First-principles data

Compound, System, Functional, Remark, Cartesian interatomic force constant along the bond [eV/Å²]
amorphous SiO₂ surface model (OH coverage = 4.1 nm⁻²), "band of the Si-O stretch of OH bonded to Si (the lower in wavenumber of 2 such; one mode per cell) at the reacting site after the step O-H* + SiMe3(NMe2) → O-SiMe2(NMe2)* + CH4, cell area 1.5 nm²", r2SCAN+rVV10, "one small patch, and a learned potential made the glass; noisy force constants; the product may have lower forms", 26.2